DFT (r2SCAN) gives silver plumbite (space group C2/c, no. 15) a shear modulus of 16 GPa and a tensile modulus of 43 GPa.

r²SCAN+U gives Cu$_2$ZnO$_4$ (space group I4$_1$/amd, no. 141) a shear modulus of 40 GPa and a tensile modulus of 106 GPa.

r²SCAN+rVV10 predicts that Bi$_2$CdO$_2$Se$_2$ (space group P-4m2, no. 115) has a shear modulus of 27 GPa and a tensile modulus of 72 GPa.

DFT (r2SCAN) predicts that CuGaTeS (space group I2$_1$2$_1$2$_1$, no. 24) has a shear modulus of 31 GPa and a tensile modulus of 81 GPa.

DFT (r2SCAN) gives barium tetragermanate-type BaSi$_4$O$_9$ (space group P321, no. 150) a shear modulus of 74 GPa and a tensile modulus of 186 GPa.

DFT (r2SCAN) predicts that NiCu$_7$ (space group Fm-3m, no. 225) has a shear modulus of 63 GPa and a tensile modulus of 168 GPa.

r²SCAN+U predicts that ZnNiP4O12 (space group C2/c) has a shear modulus of 42 GPa and a tensile modulus of 105 GPa.

r²SCAN+rVV10 gives K$_2$Ce$_2$S$_5$ (space group Cmce, no. 64) a shear modulus of 23 GPa and a tensile modulus of 58 GPa.

r²SCAN+rVV10 predicts that MgGeP2 (space group I-42d) has a shear modulus of 34 GPa and a tensile modulus of 89 GPa.

DFT (r2SCAN) gives ThCr$_2$Si$_2$ (space group I4/mmm, no. 139) a shear modulus of 78 GPa and a tensile modulus of 191 GPa.

r²SCAN+rVV10 gives MgNiIn$_4$ (space group Cmcm, no. 63) a shear modulus of 23 GPa and a tensile modulus of 62 GPa.

DFT (r2SCAN) predicts that epsilon-NiIn has a shear modulus of 59 GPa and a tensile modulus of 152 GPa.